Computed values

## Eu2O3 (C2/m), Zr substituting for Eu (site 3 of 3), 1 in 12
PBEsol results
lattice constant a: 14.06 Å
lattice constant b: 3.552 Å
lattice constant c: 8.712 Å
mean distance from the doped site to its 6 nearest neighbours: 2.149 Å
change in volume per atom: -0.660 %

## K3HfNb2O9 (P-3m1, #164), neutral native Nb interstitial (Nb_i), pure-element reservoirs, 30-atom supercell
PET-MAD-S 1.6 (machine-learned potential) results
formation energy: -1.51 eV